rev-vdW-DF2 gives adsorbed COOH on Ru(10-15) bearing 0.6 preadsorbed 4-isopropyltoluene (p-cymene) molecules per nm² (1.69 nm² cell, cymene: p-cymene) (remark: the search may have missed a lower arrangement of the layer) a net charge of the adsorbed species by Bader analysis of -0.49 e, a ΔΦ_ads of 0.24 eV and an ω_max of the adsorbate (harmonic) of 3389 1/cm.